crystal & functional & remark & result \\
\hline
amorphous silicon (2.332 g/cm3) & r2SCAN+rVV10 & a learned potential made the glass; this method failed its lab check; its conductivities tend to be low & Allen-Feldman thermal conductivity at 100 K 0.535 W m-1 K-1; Allen-Feldman thermal conductivity at 150 K 0.714 W m-1 K-1; Allen-Feldman thermal conductivity at 200 K 0.814 W m-1 K-1; Allen-Feldman thermal conductivity at 250 K 0.873 W m-1 K-1; Allen-Feldman thermal conductivity at 400 K 0.949 W m-1 K-1; Allen-Feldman thermal conductivity at 500 K 0.969 W m-1 K-1 \\
amorphous TaSiHfOx (Ta:Si:Hf = 40:39:21) & r2SCAN+rVV10 & a learned potential made the glass; this method failed its lab check; its conductivities tend to be low & Allen-Feldman thermal conductivity at 600 K 0.720 W m-1 K-1 \\
amorphous Al70Mg24Hf6 oxide & r2SCAN+rVV10 & a learned potential made the glass; this method failed its lab check; its conductivities tend to be low & Allen-Feldman thermal conductivity at 600 K 1.68 W m-1 K-1 \\
amorphous indium silicon germanium oxide (Si/(In+Si+Ge) = 0.17, Ge/(In+Si+Ge) = 0.06) & r2SCAN+rVV10 & a learned potential made the glass; this method failed its lab check; its conductivities tend to be low & Allen-Feldman thermal conductivity at 100 K 0.413 W m-1 K-1; Allen-Feldman thermal conductivity at 150 K 0.528 W m-1 K-1; Allen-Feldman thermal conductivity at 200 K 0.604 W m-1 K-1; Allen-Feldman thermal conductivity at 250 K 0.655 W m-1 K-1; Allen-Feldman thermal conductivity at 400 K 0.733 W m-1 K-1; Allen-Feldman thermal conductivity at 500 K 0.756 W m-1 K-1 \\
amorphous As28Ge23Se32S17 & r2SCAN+rVV10 & a learned potential made the glass; this method failed its lab check; its conductivities tend to be low & Allen-Feldman thermal conductivity at 600 K 0.159 W m-1 K-1 \\
amorphous GeS (atomic ratio Ge:S = 50:50) & r2SCAN+rVV10 & a learned potential made the glass; this method failed its lab check; its conductivities tend to be low & Allen-Feldman thermal conductivity at 100 K 0.210 W m-1 K-1; Allen-Feldman thermal conductivity at 150 K 0.234 W m-1 K-1; Allen-Feldman thermal conductivity at 200 K 0.246 W m-1 K-1; Allen-Feldman thermal conductivity at 250 K 0.253 W m-1 K-1; Allen-Feldman thermal conductivity at 400 K 0.260 W m-1 K-1; Allen-Feldman thermal conductivity at 500 K 0.262 W m-1 K-1 \\
amorphous Ge–Si–Te (34 at.% Ge, 35 at.% Si and 31 at.% Te) & r2SCAN+rVV10 & a learned potential made the glass; this method failed its lab check; its conductivities tend to be low & Allen-Feldman thermal conductivity at 600 K 0.199 W m-1 K-1 \\
amorphous Sn56Si23In21 oxide & r2SCAN+rVV10 & a learned potential made the glass; this method failed its lab check; its conductivities tend to be low & Allen-Feldman thermal conductivity at 100 K 0.388 W m-1 K-1; Allen-Feldman thermal conductivity at 150 K 0.510 W m-1 K-1; Allen-Feldman thermal conductivity at 200 K 0.592 W m-1 K-1; Allen-Feldman thermal conductivity at 250 K 0.648 W m-1 K-1; Allen-Feldman thermal conductivity at 400 K 0.737 W m-1 K-1; Allen-Feldman thermal conductivity at 500 K 0.764 W m-1 K-1 \\
amorphous Si-Mg-O-N (cation ratio Si:Mg = 94:6, N/(N+O) = 0.73) & r2SCAN+rVV10 & a learned potential made the glass; this method failed its lab check; its conductivities tend to be low & Allen-Feldman thermal conductivity at 600 K 1.58 W m-1 K-1 \\
amorphous Ga76Zn24 oxide & r2SCAN+rVV10 & a learned potential made the glass; this method failed its lab check; its conductivities tend to be low & Allen-Feldman thermal conductivity at 100 K 0.472 W m-1 K-1; Allen-Feldman thermal conductivity at 150 K 0.617 W m-1 K-1; Allen-Feldman thermal conductivity at 200 K 0.712 W m-1 K-1; Allen-Feldman thermal conductivity at 250 K 0.777 W m-1 K-1; Allen-Feldman thermal conductivity at 400 K 0.879 W m-1 K-1; Allen-Feldman thermal conductivity at 500 K 0.911 W m-1 K-1 \\
amorphous Ge–Sb–Se (28 at.% Ge, 39 at.% Sb and 33 at.% Se) & r2SCAN+rVV10 & a learned potential made the glass; this method failed its lab check; its conductivities tend to be low & Allen-Feldman thermal conductivity at 600 K 0.178 W m-1 K-1 \\
amorphous Si0.87N0.13:H (23 at.% H, 2.330 g/cm3) & r2SCAN+rVV10 & a learned potential made the glass; this method failed its lab check; its conductivities tend to be low & Allen-Feldman thermal conductivity at 600 K 0.699 W m-1 K-1 \\
amorphous zirconium tantalum oxide (Ta/(Zr+Ta) = 0.22) & r2SCAN+rVV10 & a learned potential made the glass; this method failed its lab check; its conductivities tend to be low & Allen-Feldman thermal conductivity at 600 K 1.13 W m-1 K-1 \\
amorphous Al63Si37 oxynitride with 50% N & r2SCAN+rVV10 & a learned potential made the glass; this method failed its lab check; its conductivities tend to be low & Allen-Feldman thermal conductivity at 100 K 0.526 W m-1 K-1; Allen-Feldman thermal conductivity at 150 K 0.845 W m-1 K-1; Allen-Feldman thermal conductivity at 200 K 1.09 W m-1 K-1; Allen-Feldman thermal conductivity at 250 K 1.27 W m-1 K-1; Allen-Feldman thermal conductivity at 400 K 1.58 W m-1 K-1; Allen-Feldman thermal conductivity at 500 K 1.69 W m-1 K-1 \\
amorphous hafnium aluminum lanthanum oxide (Al/(Hf+Al+La) = 0.05, La/(Hf+Al+La) = 0.05) & r2SCAN+rVV10 & a learned potential made the glass; this method failed its lab check; its conductivities tend to be low & Allen-Feldman thermal conductivity at 100 K 0.413 W m-1 K-1; Allen-Feldman thermal conductivity at 150 K 0.570 W m-1 K-1; Allen-Feldman thermal conductivity at 200 K 0.692 W m-1 K-1; Allen-Feldman thermal conductivity at 250 K 0.781 W m-1 K-1; Allen-Feldman thermal conductivity at 400 K 0.926 W m-1 K-1; Allen-Feldman thermal conductivity at 500 K 0.972 W m-1 K-1 \\
amorphous Hf-Zr-O-N (cation ratio Hf:Zr = 91:9, N/(N+O) = 0.07) & r2SCAN+rVV10 & a learned potential made the glass; this method failed its lab check; its conductivities tend to be low & Allen-Feldman thermal conductivity at 600 K 1.02 W m-1 K-1 \\